First-principles data

Task: estimate the r2SCAN meta-GGA result for BeHg2Zn2Te5 (R3m).
Answer: hole mass (harmonic mean over directions) 0.162 m_e

Task: estimate the r2SCAN meta-GGA result for cubic CaZrF6 (+1.6% biaxial strain in the (001) plane).
Answer: energy relative to the unstrained cell 4.910 meV/atom and mean in-plane stress, positive in tension 2.399 GPa

Task: estimate the DFT (PBEsol) result for rhombohedral CdMn2SnO6 (R3) (on the lattice of ZnMn2SnO6).
Answer: largest spin moment on one atom 3.664 μB

Task: estimate the PET-MAD-S 1.6 (machine-learned potential) result for monoclinic ordered InSb0.75P0.25 (Cm) (remark: without LO-TO splitting).
Answer: top optical phonon 281 cm⁻¹

Q: What does optB86b-vdW give for MgCd2ZnO4 (R3m) (+3.6% shear strain between [0001] and [11-20])?
A: The calculated band gap is 0.23 eV.

Task: estimate the DSH result for layered hexagonal MgMoN2 (-1.5% biaxial strain in the (10-10) plane).
Answer: calculated band gap 1.25 eV

Q: What does r2SCAN meta-GGA give for orthorhombic CGeSi6 (Amm2)?
A: The energy of formation is 0.22 eV per atom.

Task: estimate the rVV10 result for rhombohedral Al6GaSb3As4 (R3m).
Answer: volume 26.7 Å³ per atom

Q: What does HSE06 hybrid DFT give for rhombohedral CdZn3Se2Te2 (R3m) (+2.25% uniaxial strain along [11-20], other dimensions held) (remark: without LO-TO splitting)?
A: The top optical phonon is 218 cm⁻¹.

Q: What does PET-OMat-S (machine-learned potential) give for rhombohedral InGa3TlSb5 (R3m)?
A: The shear modulus (Hill average) is 20.27 GPa, the Young's modulus (Hill average) is 51.76 GPa, the elastic constant C11 is 69.03 GPa, the elastic constant C12 is 25.75 GPa, the elastic constant C13 is 20.70 GPa and the elastic constant C33 is 75.55 GPa.

Task: estimate the r2SCAN meta-GGA result for monoclinic Ta6C5 (C2/m) (-2% biaxial strain in the (001) plane).
Answer: longest distance from C to its first shell of neighbours 2.231 Å and strain normal to the (001) plane 1.532 %

Q: What does r2SCAN+D3(BJ)-ATM give for InGa2AlAs4 (Pmm2) (+1.6% biaxial strain in the (100) plane)?
A: The volume is 24.4 Å³ per atom.

Task: estimate the DFT (PBEsol) result for Ba2Sr2InGa3Al4 (I4mm).
Answer: lowest optical phonon at the zone centre (negative if imaginary) 64.23 cm⁻¹

Q: What does DFT-LDA give for tetragonal Na2Mg2SbP (P4mm) (1 + 1 superlattice)?
A: The calculated band gap is 0.75 eV.

Q: What does MACE-MPA-0 (machine-learned potential) give for Sr2HfAlO6 (Fm-3m) (remark: without LO-TO splitting)?
A: The top optical phonon is 737 cm⁻¹.

Q: What does DFT (PBEsol) give for Cu2HgTiTe4 (I-42m)?
A: The lowest optical phonon at the zone centre (negative if imaginary) is 33.73 cm⁻¹.